Calculated properties

With PBEsol, we obtain for randomly placed Ni atoms on Al sites in Al3Ni [Pnma] (6.2 defects per 100 lattice sites, i.e. 8% of the Al sublattice) (remark: the lattice partly rebuilt itself on relaxing; a cell changed shape, which a film might not allow) a density of 4.40 g/cm³ and a volume change from the perfect crystal with as many sites (uncertain by 0.5 points or more) of -3.3 %.

With r²SCAN+rVV10, we obtain for N-doped tetragonal (P42/nmc) ZrO2 with N on 3.12% of anion sites and charge-compensating O vacancies on 1.56% of O sites (sharing the in-plane lattice of the polar phase's (111) film at +2% biaxial strain, in the orientation where its own energy is lowest, Zr32O61N2 computational cell) (remark: the tetragonal cell is distorted, and is tetragonal only on average) a density of 5.931 g/cm³ and an effective polar phonon frequency of 169 cm-1.

With r²SCAN+rVV10, we obtain for the N adatom on mixed NH2/NH3-terminated AlN(0001), 3:1 NH2:NH3 on the top Al atoms (adsorbate density 1.00 nm^-2) (remark: the slab has an unscreened polarization field; at best metastable, as a reacted form is lower in r2SCAN+rVV10) a shortest bond from adsorbate N to surface N of 1.41 Å and a shortest hydrogen bond (N-H···N, from the surface's H to the acceptor) of 1.85 Å.

With PBE0-D3(BJ) on r²SCAN+rVV10 geometries, we obtain for the reaction Si-C + HF → Si-F + H-C of one molecule with one Si-C bond in a-SiCN:H (39 at.% H, Si36N22C28H54) (at one 1.89 Å Si–C bond selected for a low-energy product, attacked Si coordinated by 1 H, 1 N and 2 C, leaving C by 1 H and 3 Si at 90°, 110° and 146° to that bond) (remark: the same calculation in r2SCAN+rVV10 missed its lab check on reaction energies; the glass is a bond-switching model) a reaction energy (from the free gas and the empty glass, negative if favourable) of -2.48 eV.

Calculations on Hdmap adsorbed on Al-terminated θ-CuAl2(001) (Hdmap: 1-dimethylamino-2-propanol) with r²SCAN+rVV10//rev-vdW-DF2 (remark: the same calculation in rev-vdW-DF2 missed its lab check) yield an adsorption energy (negative if bound) of -1.40 eV and a formation energy (against CH4(g), H2O(g), NH3(g) and H2(g)) of 3.68 eV.

Calculations on the N_O defect in a-In-Ga-Zn-O with a cation ratio of In:Ga:Zn = 2:2:1 (E_F = E_CBM, μ referenced to ½N2 and ½O2) with DD-PBE0 (remark: a learned potential made the glass; not checked against measurements, and a related check on crystals missed) yield a standard deviation over sites of the formation energy (charge +1) of 0.41 eV and a standard deviation over sites of the formation energy (charge -1) of 0.32 eV.

Calculations on one impact of a neutral 25 eV Cl atom on bare Mo(110) (incident along the normal, on a line that passes 0.87 Å from Mo at the top and 0.84 Å from Mo 2.1 Å below the top, slab at 0 K, depths below the host's highest atom, negative above it) with r²SCAN molecular dynamics (remark: one trajectory, not a mean) yield a kinetic energy of the slab (at 329 fs) of 4.26 eV.

Calculations on randomly placed Al atoms on Ti sites in Al2Ti [Cmmm] (6.2 defects per 100 lattice sites, i.e. 19% of the Ti sublattice, static lattice, directionally averaged) with r²SCAN + Kubo-Greenwood on PBEsol geometries (remark: not checked against measurements) yield a residual resistivity of 104 μΩ cm and a residual resistivity per defect concentration of 17 μΩ cm per % of sites.